Computed values

Crystal, Symmetry, Case, Theory, Remark, Result
Sc4AsSb2Bi, P2/m, -, r2SCAN+SOC, -, density of states N(E) averaged over approximately EF ± 0.4 eV 0.177 states/eV per atom
Ti3FeS6, P-31c, "neutral Ti vacancy (site 2 of 2), 40-atom cell", r2SCAN+rVV10, -, density of states N(E) averaged over approximately EF ± 0.4 eV 0.439 states/eV per atom; spin polarisation near the Fermi level -46.02 %; total spin magnetic moment of the cell 15.81 μB; largest single-site spin moment (m_max) 3.648 μB
In2CuCl2Br2, I4/mmm, -, OFR2, -, density of states N(E) averaged over approximately EF ± 0.4 eV 0.481 states/eV per atom
Sc2FeAu intermetallic, No. 123, "neutral Sc antisite on the Fe site, cell size N_atoms = 32", HSE06, -, density of states N(E) averaged over approximately EF ± 0.4 eV 0.401 states/eV per atom
Pb2CGe, No. 160, -, r2SCAN+rVV10, -, density of states N(E) averaged over approximately EF ± 0.4 eV 0.243 states/eV per atom
Pd12In3Sn intermetallic, No. 123, "Ge incorporated on the In sublattice (site 1 of 2), 1 in every 6 substituted", r2SCAN, -, density of states N(E) averaged over approximately EF ± 0.4 eV 0.639 states/eV per atom
In3Ga3N4As2, No. 156, "neutral As antisite on the Ga site (site 2 of 3), cell size N_atoms = 36", HSE12s, -, density of states N(E) averaged over approximately EF ± 0.4 eV 0.096 states/eV per atom
A15 Cr3Pt, -, "Re incorporated on the Pt sublattice, 25% Re-doped", LDA, -, density of states N(E) averaged over approximately EF ± 0.4 eV 1.297 states/eV per atom
ZrTi4Co intermetallic, No. 123, "W incorporated on the Zr sublattice, 1 in every 4 substituted", HSE03, -, density of states N(E) averaged over approximately EF ± 0.4 eV 0.846 states/eV per atom; spin polarisation near the Fermi level 2.87 %; total spin magnetic moment of the cell 2.084 μB; largest single-site spin moment (m_max) 1.533 μB
VNiGa intermetallic, No. 194, "neutral vacant Ga site, cell size N_atoms = 36", PBEsol, -, density of states N(E) averaged over approximately EF ± 0.4 eV 0.953 states/eV per atom
hafnium tantalum niobium nitride Hf2TaNb3N6, No. 156, -, r2SCAN+rVV10, -, density of states N(E) averaged over approximately EF ± 0.4 eV 0.248 states/eV per atom
Sc4Ir3Ag intermetallic, No. 166, "neutral Ag antisite on the Ir site (14-fold site), cell size N_atoms = 32", r2SCAN+SOC, -, density of states N(E) averaged over approximately EF ± 0.4 eV 0.455 states/eV per atom
MoCuAl2, Cmmm, "neutral Mo vacancy, 32-atom cell", MS-B86bl, -, density of states N(E) averaged over approximately EF ± 0.4 eV 0.355 states/eV per atom
SrPtCu4 intermetallic, No. 187, "Ni incorporated on the Cu sublattice (6-fold site), 1 in every 24 substituted", LDA, -, density of states N(E) averaged over approximately EF ± 0.4 eV 0.316 states/eV per atom
Ni4Ag3In3 intermetallic, No. 164, "neutral vacant Ag site (11-fold site), cell size N_atoms = 30", r2SCAN, -, density of states N(E) averaged over approximately EF ± 0.4 eV 0.578 states/eV per atom
SrZrCu10 intermetallic, No. 47, "Zn incorporated on the Cu sublattice (site 2 of 5), 1 in every 20 substituted", r2SCAN+SOC, -, density of states N(E) averaged over approximately EF ± 0.4 eV 0.521 states/eV per atom
zirconium iridium phosphide ZrIrP, No. 62, "B incorporated on the P sublattice, 1 in every 8 substituted", r2SCAN, -, density of states N(E) averaged over approximately EF ± 0.4 eV 0.321 states/eV per atom
hexagonal close-packed titanium, -, "substitutional Al dopant, 1 in every 36 substituted", r2SCAN, -, density of states N(E) averaged over approximately EF ± 0.4 eV 1.104 states/eV per atom
Mo4Ge3Si5, No. 99, "neutral vacant Si site (site 2 of 5), cell size N_atoms = 48", r2SCAN+D3(BJ)-ATM, -, density of states N(E) averaged over approximately EF ± 0.4 eV 0.264 states/eV per atom
HfZrIr4Zn2 intermetallic, No. 123, -, HSE06, doubtful, density of states N(E) averaged over approximately EF ± 0.4 eV 0.086 states/eV per atom
lanthanum palladium zinc germanide LaPdZnGe2, No. 119, "Ga incorporated on the Zn sublattice, 1 in every 5 substituted", PBEsol, -, density of states N(E) averaged over approximately EF ± 0.4 eV 0.248 states/eV per atom
IrRh6Zn intermetallic, No. 123, "Ru incorporated on the Rh sublattice (next to 4 Ir and 8 Rh), 1 in every 24 substituted", HSE12s, -, density of states N(E) averaged over approximately EF ± 0.4 eV 0.629 states/eV per atom
Hf2Zr5TaON7, P1, close pair, PBEsol, -, density of states N(E) averaged over approximately EF ± 0.4 eV 0.309 states/eV per atom
SrLaAs2O8, No. 82, "Pb incorporated on the As sublattice (site 1 of 2), 1 in every 4 substituted", SCAN, -, density of states N(E) averaged over approximately EF ± 0.4 eV 0.830 states/eV per atom